SiH2F(ads) on Mo3Si(110) with Si termination
functional: optB88-vdW//rev-vdW-DF2
remark: the same calculation in rev-vdW-DF2 missed its lab check
ΔE_form with HF, SiH4 and H2 gases as the energy reference: -2.21 eV

HCOO adsorbed on the Rh (111) facet
functional: r2SCAN+rVV10//rev-vdW-DF2
remark: the same calculation in rev-vdW-DF2 missed its lab check; the slab's lower magnetic state isn't used
ΔE_form with H2O, CH4 and H2 gases as the energy reference: 1.17 eV

near-interface oxygen vacancy in a-Al2O3/a-InGaZnO4, interface 2, depth 4.2 Å into a-Al2O3, first shell of 3 Al, Fermi energy at the a-InGaZnO4 VBM, molecular O2 as reference
functional: r2SCAN meta-GGA
remark: one site in one model; not converged with the cell's size; a lower structure may be missing; not checked against measurements
defect formation energy in charge state +2: -1.00 eV

CH3C(CH3)N* on NiSi(010) (Ni/Si termination, cell with b < a < c)
functional: optB88-vdW//rev-vdW-DF2
remark: the same calculation in rev-vdW-DF2 missed its lab check
ΔE_form with CH4, NH3 and H2 gases as the energy reference: 1.44 eV